{"compound": "Ti3Ru2Cu", "space_group": "#123", "method": "r2SCAN", "formation energy from the elements [eV per atom]": -0.57}
{"compound": "Li3OsO4", "space_group": "#12", "method": "PBEsol", "remark": "not the ground state", "formation energy from the elements [eV per atom]": -1.64}
{"compound": "ZnPS3", "space_group": "#148", "method": "SevenNet-l3i5+D3(BJ) (machine-learned potential)", "formation energy from the elements [eV per atom]": -0.52}
{"compound": "Zr6Ga2Al", "space_group": "#189", "method": "PBEsol", "formation energy from the elements [eV per atom]": -0.40}
{"compound": "MgY2Zn4", "space_group": "C2/m", "method": "HSE06", "formation energy from the elements [eV per atom]": -0.35}
{"compound": "Ag9Cu", "space_group": "#123", "method": "HSE06", "remark": "doubtful: it includes the strain energy of another functional's geometry", "formation energy from the elements [eV per atom]": 0.02}
{"compound": "Ga6Se5S", "space_group": "Cm", "system": "sheet, 1 layer", "method": "HSE06+D3(BJ)", "remark": "doubtful: it includes the strain energy of another functional's geometry", "formation energy from the elements [eV per atom]": -0.61}
{"compound": "Fe3CoNi3", "space_group": "#160", "method": "MACE-MPA-0 (machine-learned potential)", "formation energy from the elements [eV per atom]": 0.04}
{"compound": "Mg2HgZnTe4", "space_group": "#156", "method": "AM05", "remark": "doubtful: it includes the strain energy of another functional's geometry", "formation energy from the elements [eV per atom]": -0.50}
{"compound": "WMoSSe3", "space_group": "#11", "method": "TM", "remark": "doubtful: it includes the strain energy of another functional's geometry", "formation energy from the elements [eV per atom]": -0.74}
{"compound": "AuSnBi", "space_group": "#156", "method": "PBEsol", "formation energy from the elements [eV per atom]": -0.08}
{"compound": "KRbCd2F6", "space_group": "#225", "method": "PBEsol", "formation energy from the elements [eV per atom]": -2.42}